With ωB97M-V//ωB97X-D3(BJ), we obtain for the product complex of the gas-phase protolysis MoH3Cl2 + H2 → MoH4Cl + HCl (doublet) (remark: not checked against measurements) an enthalpy relative to the separated reactants at 298 K of 107.4 kJ/mol.

Calculations on the product complex of the gas-phase reaction Mo((CH3)3CN)2(N(CH3)2)2 + SiH3OH → Mo((CH3)3CN)2(N(CH3)2)(OSiH3) + HN(CH3)2 (singlet; second reactant: a molecular model of a lone silanol, in its smallest model; surface modeled: silica) with PBE0-D3(BJ)//ωB97X-D3(BJ) (remark: not checked against measurements) yield an enthalpy relative to the separated reactants at 298 K of -79.1 kJ/mol.

With PBE0-D3(BJ)//ωB97X-D3(BJ), we obtain for the RhCl3·(CH3)2NNH2 adduct preceding gas-phase protolysis to Rh(CH3N(CH3)NH)Cl2 and HCl (in the singlet electronic state) (remark: not checked against measurements; a ground state's spin is unsure) an enthalpy relative to the separated reactants at 298 K of -189.2 kJ/mol.

Calculations on a ligand-exchange intermediate for Ti(CH3)Cl3(g) + Al(C2H5)3(g) → Ti(C2H5)(CH3)Cl2(g) + Al(C2H5)2Cl(g) (in the singlet state, with the new bonds and those yet to be cleaved) with PBE0-D3(BJ)//ωB97X-D3(BJ) (remark: not checked against measurements) yield an enthalpy relative to the separated reactants at 298 K of -47.9 kJ/mol.